Computed values

HSE06+D3(BJ) run on ZrSe₃ in Cmcm (remark: doubtful: it includes the strain energy of another functional's geometry) finished: heat of formation = -1.25 eV/atom
PET-OMat-S (machine-learned potential) run on Sn₂InAuCu in P3m1 finished: heat of formation = -0.02 eV/atom